formula	case	method	remark	result
w-aluminum nitride	sodium at the aluminum position, charge 0, spin 1, about Cs symmetry, nucleus: Al with 4 N at 1.87 to 1.88 Å, 1.88 Å from the atom with the most spin, mean of 2 alike	DD-PBE0 on HSE06 geometries	the isotropic part lacks core polarization	isotropic ²⁷Al hyperfine coupling a -14.6 MHz; axial ²⁷Al hyperfine coupling b (A∥ = a + 2b) 0.51 MHz
the aqueous conversion of [NbOBr(OH)2(H2O)2] (distorted octahedral, singlet) to [NbOBr(OH)2(H2O)] (trigonal bipyramidal, singlet)	balanced by liquid water	r²SCAN-D4/SMD//B3LYP-D4 with no outer waters	not checked against measurements	standard Gibbs energy change at 25 °C 14.4 kJ/mol